DFT results

With PET-OMAD-S (machine-learned potential), we obtain for AlCu<sub>3</sub> (P6<sub>3</sub>/mmc) (remark: without LO-TO splitting) a highest phonon wavenumber at q = 0 (without LO–TO splitting) of 295 cm^-1. Calculations on Ga<sub>6</sub>In<sub>2</sub>Se<sub>7</sub>S (P3m1) (-0.5% biaxial strain in the (0001) plane) with PET-MAD-S 1.6+D3(BJ) (machine-learned potential) (remark: without LO-TO splitting) yield a highest phonon wavenumber at q = 0 (without LO–TO splitting) of 325 cm^-1.